Compound  Space group  System  Theory  Remark  Result
Ti₂CGe  R3̄m, no. 166  W_Ti, 1 of 14 replaced  DFT-r2SCAN  -  D(E) averaged from about 0.4 eV below to about 0.4 eV above E_F 0.533 states/eV per atom
ordered NbTe₀.₂₅S₁.₇₅  P3m1, no. 156  -  LAK  -  D(E) averaged from about 0.4 eV below to about 0.4 eV above E_F 0.509 states/eV per atom
MoCuAl₂  P4/mmm, no. 123  neutral Va_Mo, 32 atoms per supercell  HISS  -  D(E) averaged from about 0.4 eV below to about 0.4 eV above E_F 0.204 states/eV per atom; spin polarization around the Fermi energy 19.28 %; largest on-site spin moment 0.781 μ_B
LaAg2Al2  I4/mmm  -  DFT-PBEsol  -  D(E) averaged from about 0.4 eV below to about 0.4 eV above E_F 0.644 states/eV per atom
Mo₁₀Si₅P  C2, no. 5  neutral Mo_Si (next to 10 Mo), 32 atoms per supercell  DFT-r2SCAN  -  D(E) averaged from about 0.4 eV below to about 0.4 eV above E_F 0.644 states/eV per atom
anticotunnite Mg₂Si  -  Pb_Mg (12-fold site), 1 of 16 replaced  OFR2  -  D(E) averaged from about 0.4 eV below to about 0.4 eV above E_F 0.230 states/eV per atom
LuNi₄Cd  F4̄3m, no. 216  -  r2SCAN+rVV10  -  D(E) averaged from about 0.4 eV below to about 0.4 eV above E_F 0.771 states/eV per atom
Mg₄Sc₅Al  P4/mmm, no. 123  -  DFT-r2SCAN  -  D(E) averaged from about 0.4 eV below to about 0.4 eV above E_F 0.873 states/eV per atom
NbRu2Cu  P4/mmm  Au substituting for Ru, 1 in 16  DFT-HSE06  -  D(E) averaged from about 0.4 eV below to about 0.4 eV above E_F 0.594 states/eV per atom
CaFe6Ge6  P6/mmm  Pt substituting for Fe, 1 in 18  DFT-r2SCAN  doubtful: the run may have ended in a false, metastable or unconverged electronic or spin state  D(E) averaged from about 0.4 eV below to about 0.4 eV above E_F 0.574 states/eV per atom; spin polarization around the Fermi energy 3.13 %; M_tot per cell 1.19 μ_B; largest on-site spin moment 2.305 μ_B
Nb₃B₂  P4/mbm, no. 127  -  mBEEF  -  D(E) averaged from about 0.4 eV below to about 0.4 eV above E_F 0.300 states/eV per atom
ZrTi3Au4  P4mm  neutral O interstitial, 32-atom cell  DFT-r2SCAN  -  D(E) averaged from about 0.4 eV below to about 0.4 eV above E_F 0.523 states/eV per atom
MgRhZn  I4mm  Ag substituting for Mg, 1 in 9  DFT-PBEsol  -  D(E) averaged from about 0.4 eV below to about 0.4 eV above E_F 0.308 states/eV per atom
ω-Ti  -  La_Ti (14-fold site), with 2.78% lanthanum  mBEEF  -  D(E) averaged from about 0.4 eV below to about 0.4 eV above E_F 1.124 states/eV per atom
Pt3Cu4  R3  -  vdW-DF  -  D(E) averaged from about 0.4 eV below to about 0.4 eV above E_F 0.668 states/eV per atom
VNi₅In  P4/mmm, no. 123  Zn_Ni (10-fold site), 1 of 20 replaced  HISS  -  D(E) averaged from about 0.4 eV below to about 0.4 eV above E_F 0.457 states/eV per atom